First-principles data

Crystal; System; Theory; Remark; Result
amorphous SiO2 surface with an OH density of 4.1 nm⁻²; "reaction [C4H11O2Si]* + Ru(tmm)(CO)3 → [C4H11O2Si]Ru(tmm)(CO)2* + CO (Ru(tmm)(CO)3 = tricarbonyl(trimethylenemethane)ruthenium) at a full inhibitor layer of butyltrihydroxysilane (bound by Si(nBu)(OH)3 + H* → SiC4H11O2* + H2O; 2.8 per nm²), at a gas pressure of 10 Pa, in a 1.45 nm² simulation cell"; transition-state theory on rev-vdW-DF2//r²SCAN+rVV10; "not checked against measurements; an unconfirmed saddle; one patch of a glass that a learned potential made; the slab has a lower form; with estimated vibrations"; "Arrhenius activation energy of the reaction from the adsorbed state (250 °C) 1.61 eV; log10 of the rate constant of the reaction from the adsorbed state in s⁻¹ (250 °C) -3.6; log10 of the reverse rate constant in s⁻¹ (250 °C) 10.3; log10 of the reaction probability per collision (250 °C) -16.6"
a-Si3N4 slab terminated by NH2 (4.3 nm⁻²) and NH (4.3 nm⁻²); "reaction N-H* + Ru(EtCp)2 → N-Ru(EtCp)* + EtCpH (Ru(EtCp)2 = bis(ethylcyclopentadienyl)ruthenium) at a full inhibitor layer of hexafluoroacetylacetone (enol) (bound by Hhfac + NH2* → C5HO2F6* + NH3; 1.7 per nm²), at a gas pressure of 10 Pa, in a 1.16 nm² simulation cell"; transition-state theory on r²SCAN+rVV10; "not checked against measurements; its edge-sharing tetrahedra may be unusually reactive; one patch of a glass that a learned potential made; the slab has a lower form; with estimated vibrations"; "Arrhenius activation energy of the reaction from the adsorbed state (250 °C) 3.10 eV; log10 of the prefactor of the reaction from the adsorbed state in s⁻¹ (250 °C) 12.9; log10 of the rate constant of the reaction from the adsorbed state in s⁻¹ (250 °C) -17.0; log10 of the reverse rate constant in s⁻¹ (250 °C) 8.9; Arrhenius activation energy of desorption of the gaseous product (250 °C) 1.30 eV; log10 of the prefactor of desorption of the gaseous product in s⁻¹ (250 °C) 18.4"